First-principles data

| Crystal | Symmetry | Method | ρ [g/cm^3] | Energy relative to competing phases [meV atom⁻¹] | Cohesive energy (E_coh) [eV atom⁻¹] |
|---|---|---|---|---|---|
| trirutile LiTaWO6 | - | r²SCAN | 7.65 | -6 | 6.51 |
| Mn5Sc3Ti4O16 | P2, monoclinic | r²SCAN | 4.36 | 49 | 6.23 |